Calculated properties

SG4 predicts that neutral Si on the Ag site (site 2 of 4) in CaAg4Al8Si in P4mm (supercell of 28 atoms) has a mean density of states in a window of roughly ±0.4 eV centred on EF of 0.298 states/eV per atom.
hybrid DFT (HSE06) predicts that a neutral Pd vacancy in HoPdBi in F-43m (24-atom cell) has a mean density of states in a window of roughly ±0.4 eV centred on EF of 0.592 states/eV per atom, a spin polarisation in the vicinity of the Fermi level of -69.16 %, a net μ_spin per cell of 30.53 μB and a largest local magnetic moment (spin contribution) of 4.041 μB.
DFT (r2SCAN) predicts that LaNi2Ag3 in P6/mmm has a mean density of states in a window of roughly ±0.4 eV centred on EF of 0.497 states/eV per atom.
DFT-LDA predicts that Ni3PtCu12 in Im-3m has a mean density of states in a window of roughly ±0.4 eV centred on EF of 0.680 states/eV per atom.
DFT (PBEsol) gives a neutral vacant Nb site (site 1 of 3) in Nb5W3 in P4/mmm (supercell of 32 atoms) a mean density of states in a window of roughly ±0.4 eV centred on EF of 0.966 states/eV per atom.
r²SCAN+rVV10 gives a Hf substitutional on Ni in Ni2B in I4/mcm (1 out of 16) a mean density of states in a window of roughly ±0.4 eV centred on EF of 0.492 states/eV per atom.
DFT (r2SCAN) predicts that neutral Pd on the Zn site in BaPdZnAl in R3m (supercell of 32 atoms) has a mean density of states in a window of roughly ±0.4 eV centred on EF of 0.611 states/eV per atom.
DFT (PBEsol) gives a Li substitutional on Pd (next to 8 Pd and 4 Ta) in TaPd7 in C2/m (1 out of 28) a mean density of states in a window of roughly ±0.4 eV centred on EF of 0.535 states/eV per atom.
DFT-LDA gives a S substitutional on O in Ba2SrRuO6 in R-3 (1 out of 18) (remark: not the ground state) a mean density of states in a window of roughly ±0.4 eV centred on EF of 0.504 states/eV per atom, a spin polarisation in the vicinity of the Fermi level of 38.07 %, a net μ_spin per cell of 5.054 μB and a largest local magnetic moment (spin contribution) of 1.042 μB.
DFT (PBEsol) gives Ca2ZnGa3Al4 in P-4m2 (remark: doubtful) a mean density of states in a window of roughly ±0.4 eV centred on EF of 0.244 states/eV per atom.
DFT-LDA predicts that a Ge substitutional on Bi in Ca5Bi3 in P6_3/mcm (1 out of 12) has a mean density of states in a window of roughly ±0.4 eV centred on EF of 0.322 states/eV per atom.
rVV10 gives PtSn2V2Se10 in Cm (remark: doubtful) a mean density of states in a window of roughly ±0.4 eV centred on EF of 0.581 states/eV per atom, a spin polarisation in the vicinity of the Fermi level of 0.44 % and a largest local magnetic moment (spin contribution) of 1.206 μB.
DFT (PBEsol) predicts that MoNi6Al in P4/mmm has a mean density of states in a window of roughly ±0.4 eV centred on EF of 0.794 states/eV per atom.
DFT (r2SCAN) gives In substituting for Au in BaMgAu2Ga in I-4m2 (1 in 10) a mean density of states in a window of roughly ±0.4 eV centred on EF of 0.516 states/eV per atom.
hybrid DFT (HSE06) gives In substituting for Sn in Sc3Pd2NiSn3 in P31m (1 in 9) a mean density of states in a window of roughly ±0.4 eV centred on EF of 0.254 states/eV per atom.
r²SCAN+SOC predicts that MgSc3Ru2 in P4/mmm has a mean density of states in a window of roughly ±0.4 eV centred on EF of 0.545 states/eV per atom.
DFT (PBEsol) gives a neutral V vacancy (site 9 of 9) in V9S8 in P1 (34-atom cell) (remark: doubtful: the average over energy may be far from the value at the Fermi level itself, and can even change the other way) a mean density of states in a window of roughly ±0.4 eV centred on EF of 0.651 states/eV per atom.
MS0 predicts that a B substitutional on O in Zr3O in R-3c (1 out of 8) has a mean density of states in a window of roughly ±0.4 eV centred on EF of 0.626 states/eV per atom.
DFT (r2SCAN) gives a Bi substitutional on Si in La2InSi2 in P4/mbm (1 out of 12) a mean density of states in a window of roughly ±0.4 eV centred on EF of 0.442 states/eV per atom.
DFT (PBEsol) predicts that a neutral vacant Pd site (site 2 of 7) in Pd13In3 in Amm2 (supercell of 32 atoms) has a mean density of states in a window of roughly ±0.4 eV centred on EF of 0.873 states/eV per atom.
DFT (r2SCAN) gives Al2Zr2TeSe in P4mm a mean density of states in a window of roughly ±0.4 eV centred on EF of 0.640 states/eV per atom and a mixing energy relative to AlZrTe and AlZrSe in the P4/nmm structure of 13.90 meV per atom.
DFT-LDA gives neutral Si on the C site in Ge2SiC in R3m (supercell of 28 atoms) a mean density of states in a window of roughly ±0.4 eV centred on EF of 0.127 states/eV per atom.
DFT (PBEsol) gives a neutral Al interstitial in Zr2AgAl in P4/mmm (32-atom cell) a mean density of states in a window of roughly ±0.4 eV centred on EF of 0.697 states/eV per atom.
HSE12s predicts that a neutral vacant Os site in HfOsAs in P31m (supercell of 27 atoms) has a mean density of states in a window of roughly ±0.4 eV centred on EF of 0.299 states/eV per atom.